Simulation summary

Crystal & System & Theory & Remark & Activation barrier (from the adsorbed state) [eV] & Transition-state energy (relative to the separated reactants) [eV] \\
\hline
clean GaN(10-10) under −1.5% biaxial strain & reaction NH3(g) → NH2* + H* (dissociative adsorption; NH2 goes to the Ga atom and H to the N atom) at two bonded surface atoms (bare Ga and bare N), in-plane supercell area 1.28 nm² & ωB97M-V//r2SCAN+rVV10 & r2SCAN+rVV10 missed its lab check on barriers & 0.97 & -0.70 \\